Migration of the Li interstitial in WSi2 (space group I4/mmm) was studied in r2SCAN, where its lithium Bader net charge in the minimum-energy state equals 0.72 e, its m_Li, lowest-energy state equals 0.0 μ_B, its defect relaxation volume in the ground state equals 10.3 Å^3, its shortest Li–Si interatomic distance in the most stable configuration equals 2.00 Å and its shortest Li–W interatomic distance in the most stable configuration equals 2.53 Å. Li substituting for Pt at the unstable stacking fault for 1/6[11-2] slip on (111) in Pt (space group Fm-3m) was studied in r2SCAN, where its QTAIM charge of Li in the site adjacent to the fault plane equals 0.87 e, its shortest interatomic distance from Li at the site adjacent to the fault plane (closest site) equals 2.722 Å, its Q_Bader(Li), far from the fault equals 0.87 e, its distance between Li and its closest neighboring atom, far from the fault equals 2.73 Å and its relaxation volume far from the fault equals -3.8 Å^3. a single interstitial Li atom in a-Al2SiO5 (net charge +1, mean of the cells) was studied in r2SCAN (remark: a learned potential made the glass), where its QTAIM charge of Li at the start of migration equals 0.92 e, its net spin moment at the initial site of the migration path equals 0 μ_B, its Li nearest-neighbor distance before migration equals 1.95 Å and its strain energy of the amorphous host at the initial state of the hop equals 0.55 eV. Within r2SCAN, a single Li impurity in porous organosilicate glass (SiCOH) with methyl groups numbering two-thirds of the Si atoms (q = 0, ensemble mean over amorphous models, lowest-energy site in each) (remark: the glass is a bond-switching model) is found to have an electrons lost by Li according to Bader charge analysis of 0.30 e and a net magnetic moment (spin) of 1 μ_B. an extra Li atom in amorphous WO3 (charge +1, mean over cells' lowest sites) was studied in r2SCAN (remark: a learned potential made the glass), where its electrons lost by Li according to Bader charge analysis equals 0.93 e and its net magnetic moment (spin) equals 0 μ_B. Within r2SCAN+rVV10, Li adatom on a free-standing InSe monolayer containing a single top-layer Se vacancy (adsorbed from above) is found to have an electrons lost by Li according to Bader charge analysis of 0.91 e, an atomic moment of lithium by Hirshfeld analysis of 0.00 μ_B, a net magnetic moment (spin) of 1 μ_B and a shortest Li–Se distance d_min of 2.53 Å. Within r2SCAN (VASP), interstitial lithium at a (110) antiphase domain boundary in GaAs (space group F-43m) (translated along the interface relative to the ideal geometry, total charge +1) is found to have a QTAIM charge of Li at the energetically most favorable site in the fault of 0.9 e, a d_min(Li–Ga) at the minimum-energy site in the fault of 2.512 Å, a Q_Bader(Li), far from the fault of 0.9 e and a shortest Li–As bond length far from the fault of 2.494 Å. Vacancy-mediated migration of Li in RuAl (space group Pm-3m) (substitutional on the Al site, paired with V_Al) was studied in r2SCAN (remark: a structure wasn't relaxed in its final electronic state), where its Bader charge on Li at the saddle point equals 0.81 e, its Li magnetic moment at the saddle point equals 0.0 μ_B, its saddle-point relaxation volume equals 1.5 Å^3, its closest Li-Al contact in the saddle-point configuration equals 2.33 Å and its closest Li-Ru contact in the saddle-point configuration equals 2.55 Å.